Simulation summary

* zinc-blende BP (F-43m), (110) surface, 9.6 Å film: LDA electron affinity 5.31 eV
* trigonal Pt3S2Se4 (#164): rev-vdW-DF2 density of states within about 0.4 eV of the Fermi level 0.223 states/eV per atom
* (10-10)-oriented rhombohedral Li2RhPtGa4 surface (#166), 3.8 Å thick layer: r²SCAN surface energy 1.03 J/m²
* trigonal TaSiC2 (#156), at a (0001) biaxial strain of +4.5%, indices referred to the ordered structure's axes: WC density of states within about 0.4 eV of the Fermi level 0.414 states/eV per atom
* TiSSe (P63mc), sheet, 1 layer: LDA (remark: doubtful: it includes the strain energy of another functional's geometry) energy of formation -1.25 eV per atom
* tetragonal BaAl4 (#139), neutral aluminum self-interstitial, 25-atom supercell: GGA-PBEsol largest shift of a host atom 2.254 Å
* monoclinic Mg4Ni3 (#12): AM05 (remark: doubtful: it includes the strain energy of another functional's geometry) energy of formation 0.04 eV per atom
* monoclinic CoFe (#11): AM05 (remark: doubtful: it includes the strain energy of another functional's geometry) energy of formation 0.02 eV per atom
* trigonal Li2BaMgP2O8 (#147): GGA-PBEsol lattice constant a 5.042 Å, lattice constant c 7.060 Å, density 3.905 g/cm³, mean distance to the nearest neighbour 1.741 Å, mean distance from P to its 4 nearest neighbours 1.553 Å
* (110)-oriented monoclinic Sn2GeSi surface (#12), H-terminated 18.3 Å slab: RPBE+D3 (remark: doubtful: it includes the strain energy of another functional's geometry) surface energy relative to the bulk and H2 molecules 0.599 J/m²
* (010)-oriented monoclinic KAgO2 surface (#14), 5.6 Å thick layer: GGA-PBEsol ionization potential 4.28 eV
* fully lithiated graphite (LiC6), -3% biaxial strain in the (0001) plane: GGA-PBEsol (remark: doubtful: the k-mesh, or the interpolation on it, may be too coarse) lattice constant c 3.726 Å [measured: unstrained LiC6 (first-stage graphite intercalate, P6/mmm): c = 3.706 Å]
* CuI (P4/nmm), sheet, 1 layer: PBE+D3(BJ) ionization potential 4.72 eV [measured: CuI (F-43m): ionisation energy 6 eV (photoemission threshold)]
* Si2SnGe (P21/m): GGA-PBEsol energy of formation 0.09 eV per atom
* rhombohedral NaNCO (#160), mercury-for-sodium substitution, 1 out of 8: r²SCAN net spin moment of the cell 1 μB, largest spin moment on one atom 0.418 μB
* monoclinic ZrTi3O8 (#6): LDA theoretical widest gap near the Fermi level 2.892 eV, theoretical gap between filled and empty levels 2.892 eV
* Hf3Ru3BiP2 (P-6): PET-OMat-S (machine-learned potential) bulk modulus 161 GPa
* Pt2Al3, (10-10)-oriented film, ca. 11 Å thick, outermost aluminum exchanged for titanium: GGA-PBEsol density of states within about 0.2 eV of the Fermi level 0.561 states/eV per atom
* BiTeI, two-dimensional (2D) nanosheet, biaxial strain ε∥ = +0.75%: GGA-PBE lattice constant a 4.457 Å, height between the outermost atoms 3.738 Å
* orthorhombic HfZrCN (#31), neutral carbon self-interstitial, 32-atom supercell: GGA-PBE density of states within about 0.4 eV of the Fermi level 0.274 states/eV per atom
* Ni2PAs (C2/m): GGA-PBEsol lattice constant a 11.48 Å, lattice constant b 3.490 Å, lattice constant c 6.054 Å
* (10-10)-oriented trigonal Mg2CdO3 surface (#164), 8.1 Å thick layer: GGA-PBE theoretical band gap 0.00 eV
* (010)-oriented monoclinic PtNiCu2 surface (#8), 4.0 Å thick layer: GGA-PBEsol surface energy 2.20 J/m²
* (10-10)-oriented trigonal Ti2NbCN2 surface (#164), 10.6 Å thick layer: GGA-PBE mean distance to the nearest neighbour 2.055 Å, distance between the film's outermost nuclei 9.591 Å, shortest distance between two atoms 1.927 Å
* olivine-type LiMnAsO4: CHGNet 0.3.0 (machine-learned potential) (remark: not the ground state) volume 12.1 Å³ per atom
* (010)-oriented monoclinic SnGeSb2Te5 surface (#8), 9.3 Å thick layer: r²SCAN surface energy 0.21 J/m²
* Ag2LiCl2Br (P3m1), (11-20) surface, 5.8 Å film: HSE theoretical band gap 3.23 eV
* (110)-oriented cubic AlSb surface (#216), 10.9 Å thick layer: WC ionization potential 4.88 eV [measured: ionisation energy 5.15 eV (single crystal, (110) face, photoelectric threshold)]
* triclinic Sb4Se3Te3 (#1), bismuth-for-tellurium substitution (site 3 of 3), 1 out of 9: PBE+D3(BJ) theoretical gap between filled and empty levels 0.000 eV
* trigonal AlB2P3 (#156), neutral phosphorus antisite on the boron site (site 2 of 2), 24-site supercell, all Δμ = 0 relative to the elemental phases: GGA-PBEsol defect formation energy 1.94 eV
* BiTeCl (P63mc), neutral Bi-on-Te antisite, under -1% of biaxial strain in the (0001) plane (on the ordered crystal's own axes), 24-atom cell: PBE+D3(BJ) (remark: doubtful) net spin moment of the cell 0.445 μB, largest spin moment on one atom 0.110 μB
* (001)-oriented orthorhombic NiSi surface (#62), 8.5 Å thick layer: SevenNet-l3i5 (machine-learned potential) surface energy 1.65 J/m²